DFT results

When a neutral vacancy on the Mo sublattice (next to 7 Nb and 1 Ti) in TiNb₅Mo₆ (Immm, no. 71) (cell size N_atoms = 24) is calculated with r2SCAN+rVV10, the electronic DOS in a window of about ±0.4 eV centered on the Fermi energy is 0.920 states/eV per atom.
When Cs₃K₃Te₂SSe₃ (R3, no. 146) is calculated with DFT-LDA, the formation energy is -0.9 eV atom⁻¹.